[r²SCAN+rVV10] AgSbO2(OH)2 in P21/c: shear modulus = 43 GPa, Young's modulus = 112 GPa
[r²SCAN+U] NaMnOF2 in Cmcm: shear modulus = 40 GPa, Young's modulus = 103 GPa
[r2SCAN] Ni2Mn3O8 in P43212: shear modulus = 54 GPa, Young's modulus = 145 GPa
[r2SCAN] Mg3NF3 in Pm-3m: shear modulus = 92 GPa, Young's modulus = 220 GPa
[r2SCAN] Cr2FeP3 in P21/c: shear modulus = 112 GPa, Young's modulus = 268 GPa
[r2SCAN] MoCr3C2 in P-3m1: shear modulus = 125 GPa, Young's modulus = 297 GPa
[r2SCAN] Ba2LaSc2AlO8 in Pmc21: shear modulus = 66 GPa, Young's modulus = 169 GPa
[r2SCAN] CsMnSe2 in I-4m2: shear modulus = 14 GPa, Young's modulus = 35 GPa
[r²SCAN+rVV10] InGaGe2Te in I-4m2: shear modulus = 29 GPa, Young's modulus = 74 GPa
[r2SCAN] WFe4SiB2 in I4/mcm: shear modulus = 119 GPa, Young's modulus = 298 GPa
[r²SCAN+rVV10] Li2InBi in Fm-3m: shear modulus = 24 GPa, Young's modulus = 58 GPa
[r2SCAN] HfNbFe3Rh in P63mc: shear modulus = 70 GPa, Young's modulus = 185 GPa
[r2SCAN] ZrBe4C3 in R-3m: shear modulus = 208 GPa, Young's modulus = 470 GPa
[r2SCAN] CrTaN2 in R3m: shear modulus = 215 GPa, Young's modulus = 525 GPa
[r2SCAN] LaMnN2 in C2: shear modulus = 64 GPa, Young's modulus = 164 GPa
[r²SCAN+U] ZnFeMoO4 in Imma: shear modulus = 57 GPa, Young's modulus = 154 GPa
[r2SCAN] BaSr2Tc2O7 in I4/mmm: shear modulus = 84 GPa, Young's modulus = 214 GPa
[r2SCAN] Mo3B4O15 in Pm: shear modulus = 28 GPa, Young's modulus = 63 GPa
[r2SCAN] Ti2V3S6 in R-3: shear modulus = 64 GPa, Young's modulus = 156 GPa
[r2SCAN] L12 Mn3Ge in Pm-3m: shear modulus = 67 GPa, Young's modulus = 160 GPa
[r²SCAN+rVV10] Pb2PoS in P63/mmc: shear modulus = 22 GPa, Young's modulus = 58 GPa
[r2SCAN] Fe2Al5 in P4/mmm: shear modulus = 58 GPa, Young's modulus = 146 GPa
[r2SCAN] NaFe4As12 in Im-3: shear modulus = 79 GPa, Young's modulus = 189 GPa
[r2SCAN] Fe3Ni24Ge5 in Pm-3m: shear modulus = 95 GPa, Young's modulus = 247 GPa
[r2SCAN] FeCo3BeB in C2: shear modulus = 135 GPa, Young's modulus = 336 GPa
[r²SCAN+U] Na2NiIn2O5 in R3m: shear modulus = 57 GPa, Young's modulus = 146 GPa
[r2SCAN] Ta6NbBi in Pm-3: shear modulus = 88.8 GPa, Young's modulus = 230 GPa
[r²SCAN+U] nickel stannate in R-3: shear modulus = 83 GPa, Young's modulus = 216 GPa
[r²SCAN+rVV10] LiGeTe2 in R-3m: shear modulus = 26 GPa, Young's modulus = 64 GPa
[r²SCAN+U+rVV10] K2VO(SeO4)2 in P212121: shear modulus = 15 GPa, Young's modulus = 42 GPa
[r²SCAN+rVV10] LaMgInTe4 in I-4: shear modulus = 17 GPa, Young's modulus = 44 GPa
[r²SCAN+U] Rb3LiMn2ScF11 in C2/m: shear modulus = 24 GPa, Young's modulus = 62 GPa